Calculated properties

Within PET-MAD-S 1.6 (machine-learned potential), SrPb3Ba2B2N6 in I4mm is found to have an average volume per atom of 18.8 Å3/atom.

Within PBEsol, MnIr3 in Pm-3m is found to have an average volume per atom of 13.4 Å3/atom.